DFT results

1. strontium rhodium oxide Sr<sub>2</sub>RhO<sub>3</sub> (No. 71), interstitial He atom: r²SCAN binding energy of a single interstitial He atom -1.18 eV, ΔV on adding one He atom 4.9 Å3, ΔM<sub>tot</sub> of the cell on adding one He atom 0.00 Bohr magnetons